First-principles data

Zn2TeS (Cm) by HSE06 => κL along a at 300 K (HSE06, BTE) 9.85 W/mK, κ_lat along the b axis at 300 K from the phonon Boltzmann equation in HSE06 11.51 W/mK, lattice thermal conductivity along the c axis at 300 K (BTE, HSE06) 9.87 W/mK, phonon mean free path at which the normalized cumulative κL reaches 0.5 (BTE with HSE06, T = 300 K) 163.5 nm, mean phonon thermal conductivity κph at 300 K for isotopically pure material (Boltzmann transport, HSE06) 10.80 W/mK, four-phonon contribution to the total scattering rate of heat-carrying phonons at 300 K (HSE06) 14.6 %
Zn4Ta2O9 (P-3c1) by HSE06 => κL along a at 300 K (HSE06, BTE) 2.67 W/mK, κ_lat along the b axis at 300 K from the phonon Boltzmann equation in HSE06 2.67 W/mK, lattice thermal conductivity along the c axis at 300 K (BTE, HSE06) 3.03 W/mK, phonon mean free path at which the normalized cumulative κL reaches 0.5 (BTE with HSE06, T = 300 K) 22.5 nm, mean phonon thermal conductivity κph at 300 K for isotopically pure material (Boltzmann transport, HSE06) 2.83 W/mK, τ_4ph⁻¹/τ_tot⁻¹ for heat-carrying phonons at T = 300 K (HSE06, Boltzmann equation) 16.0 %